harmonic transition-state theory on r²SCAN+rVV10//rev-vdW-DF2 predicts that CH2C(C)C(C)CHO* → CH2C(C)C(C)CO* + H* on Ru(0001) (remark: the same calculation in rev-vdW-DF2 missed its lab check on barriers) has a log10 k_f(200 °C) in s⁻¹ of 6.0, a log10 k_f(300 °C) in s⁻¹ of 7.4, a log10 k_f(400 °C) in s⁻¹ of 8.4 and a log10 k_b (s⁻¹ per site, unit coverages) at 300 °C of 7.0.
harmonic transition-state theory on RPBE//rev-vdW-DF2 predicts that CH2C(C)CH* → CHC(C)CH* + H* on Mo(111) has a log10 k_f(200 °C) in s⁻¹ of 5.2, a log10 k_f(300 °C) in s⁻¹ of 6.5, a log10 k_f(400 °C) in s⁻¹ of 7.5 and a log10 k_b (s⁻¹ per site, unit coverages) at 300 °C of 4.2.